Q: What does optB88-vdW//r²SCAN+rVV10 give for the reaction Ru(cymene)(chd·H)* + H2 → Ru(chd·H)(H2)* + cymene (with further changes of bonds) on Si(100)-(2×1), with one H on each dimer atom, carrying the product of Si-H* + Ru(cymene)(chd) → Si-Ru(cymene)(chd·H)* (supercell area of 1.18 nm²) (remark: not checked against measurements; other bonds change too; the precursor's own reaction is doubtful)?
A: The reaction energy (from the separated reactants to the separated products) is 0.43 eV.